DFT results

r2SCAN run on SrYBS4 (P21/m) finished: a-axis length = 6.157 Å, b = 6.297 Å, c = 7.954 Å
r2SCAN run on FeSi2 (Cmce), Cl substituting for Si (site 1 of 2), 1 in 16 finished: a-axis length = 9.946 Å, b = 7.816 Å, c = 7.758 Å, average bond length at the dopant site (9 nearest neighbors) = 2.550 Å, volumetric strain based on volume per atom = 2.806 %